Task: estimate the DFT (PBEsol) result for the (010) surface of CoNiGeSi (Pmc21) (17.4 Å film).
Answer: average nearest-neighbor distance ⟨dNN⟩ 2.264 angstrom, film thickness (nucleus to nucleus) 16.20 angstrom and shortest interatomic distance 2.192 angstrom

Task: estimate the r2SCAN+rVV10 result for a free-standing 2D crystal of 1T-GeI2 (thickness 1 layer).
Answer: E_vac − E_VBM 6.03 eV